Simulation summary

When Ru at the Σ11 (113)[1-10] symmetric tilt grain boundary of fcc Ir (most stable site, one solute atom per 0.86 nm²) is calculated with r²SCAN, the solute-to-nearest-Ir distance for the Ru solute is 2.66 Å, the Bader charge of the Ru solute is 0.38 e and the atomic volume of the Ru solute (Voronoi) is 14.0 Å3.